With r²SCAN+U, we obtain for Cs3 F9 Fe2 [No. 194] an average QTAIM charge of Cs of 0.94 e, an average QTAIM charge of Fe of 2.09 e and an average QTAIM charge of F of -0.78 e.